pristine Al(111) after an uptake of 10.9 Cl atoms nm⁻², recoil ejection of AlCl2 from the surface, simulated at 0 K in a 0.83 nm² cell, one trajectory: AlCl2 (2 Al-Cl bonds to the surface, Al 1.96 Å below the highest atom) kicked as a whole along the outward normal with 3.154 eV, the departing fragment being the kicked atoms plus any ligands held on them, less any that have broken away | r2SCAN molecular dynamics | maximum backward pull on the departing fragment 2.63 eV/Å | rise of the departing fragment at the peak restoring force 0.96 Å